Simulation summary

crystal & system & theory & remark & adsorbate binding energy (negative = attractive) [eV] \\
\hline
Mo(N(CH3)2)4/Mo(321) with 5.4 nm⁻² of preadsorbed Si & A = 1.67 nm² & rev-vdW-DF2 & this method missed its lab check on clean surfaces & -1.28 \\